First-principles data

- ZrTi3O8 (Cm), +3% uniaxial strain along [100], other dimensions held: DFT-PBEsol strain energy per atom 6.153 meV/atom, axial stress under uniaxial loading (tensile positive) 5.808 GPa
- TlBiSe2 (R-3m): PW91 (remark: doubtful: the gap is so narrow that the bands may be inverted) average electron effective mass 0.11 mₑ
- trigonal ordered Hg$_{0.5}$Zn$_{0.5}$S (P3m1), uniaxial strain ∥ [11$\bar{2}$0]: +3%: DFT-PBEsol volume 22.4 A^3/atom
- tetragonal zirconium silver germanide (ZrAgGe) (I4/mmm): DFT-PBE DOS within ~0.2 eV of E$_{F}$ 0.285 states/eV per atom
- SrMn2BiO6 (I4mm): DFT-r2SCAN volume 11.6 A^3/atom
- rhombohedral ZrVCSi (R3m): PET-OMat-S (machine-learned potential) (remark: without LO-TO splitting) highest optical phonon frequency at Γ 604 cm-1
- rhombohedral indium gallium aluminum oxide (In$_{2}$GaAlO$_{6}$) (R3): DFT-PBE (remark: doubtful: it includes the strain energy of another functional's geometry) formation enthalpy -1.91 eV atom⁻¹
- HfTiS4 (Pc): DFT-PBEsol harmonic mean of the directional hole effective masses 0.312 mₑ
- B5NP4 (Cm), -3% uniaxial strain along [010]: PET-OMat-S (machine-learned potential) volume 10.3 A^3/atom
- trigonal VSn$_{4}$S$_{9}$Se (P3m1), +2.4% (0001) biaxial strain: PBE+D3(BJ) DOS within ~0.4 eV of E$_{F}$ 0.216 states/eV per atom, spin polarization P close to the Fermi level 76.52 %, maximum local spin moment 1.374 Bohr magnetons, strain energy per atom 10.03 meV/atom, average of the two in-plane principal stresses (tension taken as positive) 2.931 GPa
- rhombohedral SnGe$_{4}$S$_{3}$Te$_{2}$ (R3m), uniaxial strain ∥ [1$\bar{1}$00]: -1.5%: rev-vdW-DF2 strain energy per atom 1.059 meV/atom, axial stress under uniaxial loading (tensile positive) -0.946 GPa
- tetragonal ordered InP$_{0.5}$As$_{0.5}$ (P$\bar{4}$m2): GFN1-xTB (tight binding) Hill shear modulus 17.16 GPa, isotropic Young's modulus in the Voigt–Reuss–Hill (VRH) scheme 47.00 GPa, elastic stiffness c11 85.98 GPa, elastic stiffness c12 42.18 GPa, elastic stiffness c13 51.71 GPa, elastic stiffness c33 78.24 GPa
- cubic cobalt nickel silicide (CoNi$_{2}$Si) (Fm$\bar{3}$m): DFT-PBEsol calculated energy band gap 0.00 eV
- alpha-gallium, uniaxial strain ∥ [010]: -1%: PET-OMat-S (machine-learned potential) lowest q = 0 optical phonon frequency ν$_{opt}$ (minus sign if imaginary) 63.50 cm-1
- cubic cobalt ruthenium silicide (Co$_{2}$RuSi) (Fm$\bar{3}$m): DFT (LDA) (remark: doubtful) DOS within ~0.2 eV of E$_{F}$ 1.632 states/eV per atom
- BaPd5 (P6/mmm), on the lattice of CaPd5: MACE-MPA-0 (machine-learned potential) compression modulus 119 GPa